Simulation summary

alpha-alumina (space group R-3c), complex formed by an O vacancy defect and Si on the Al site, energetically preferred configuration in each charge state; DFT (r2SCAN) (remark: not checked against measurements); relaxation volume (charge -2, Fermi level at the valence band top) 12.6 Å³; relaxation volume (charge -2, Fermi level at the conduction band bottom) -3.3 Å³
α-cristobalite SiO2(101) with 4.9 single silanols per nm², Cl atom (in Cl2H2HfN; bonded to Hf; one of 2 alike) of the adsorbed product of the step O-HfCl3* + NH3 → O-HfCl2(NH2)* + HCl (earlier: HfCl4 binds at O-H and loses Cl as HCl), coverage 0.61 per nm²; HSE06 ΔSCF on r²SCAN+rVV10 geometries (remark: not checked against measurements; the product may have lower forms); core-level Cl 2p3/2 binding-energy shift (relative to Cl bonded to Hf in gaseous HfCl4) -1.36 eV